[PBEsol] rutile-type IrO2, +3.38% shear strain between [100] and [001]: lowest optical phonon at the zone centre (negative if imaginary) = 176.7 cm⁻¹
[PBEsol] AlAuNb (P-6m2), on the lattice of HfAuAl (remark: without LO-TO splitting): highest zone-center phonon = 320 cm-1
[LDA] CuAgB2S4 (I-4), +2.4% biaxial strain in the (100) plane (remark: without LO-TO splitting): highest zone-center phonon = 647 cm-1
[r2SCAN] AgAsO4Pb (P-1) (remark: without LO-TO splitting): highest zone-center phonon = 805 cm-1